DFT (PBEsol) run on PbSnSe2 in R-3m, neutral V_Se, 28-atom host supercell, chemical potentials taken from the elemental phases finished: E_form = 2.14 eV
DFT (PBE) run on Pd2BiSb in P-6m2, neutral Sb-on-Pd antisite, 32-atom cell, from the pure elements finished: E_form = 1.51 eV
r²SCAN+D3(BJ)-ATM run on GaAlS3 in R3c, neutral V_S, 40-atom host supercell, chemical potentials taken from the elemental phases (remark: doubtful: it includes the strain energy of another functional's geometry) finished: E_form = 2.96 eV
DFT (PBE) run on PbGe in F-43m, neutral Ge_Pb, Pb-rich case, periodic cell with 32 atoms finished: E_form = -0.75 eV
PET-OMat-S (machine-learned potential) run on Ge5SiN8 in I-4, neutral V_N (next to 2 Ge and 1 Si), 28-atom host supercell, chemical potentials taken from the elemental phases finished: E_form = 2.85 eV
DFT (r2SCAN) run on Zr2CS MAX phase in P63/mmc, neutral Zr vacancy, 32-atom cell, from the pure elements finished: E_form = 4.56 eV
r²SCAN+D3(BJ) run on HfZrSe3Te in P3m1, neutral Hf vacancy, 24-atom cell, from the pure elements finished: E_form = 5.21 eV
PET-OMAD-S (machine-learned potential) run on HfTaC2 in P4/mmm, neutral V_C (next to 4 Hf and 2 Ta), 32-atom host supercell, chemical potentials taken from the elemental phases finished: E_form = 1.45 eV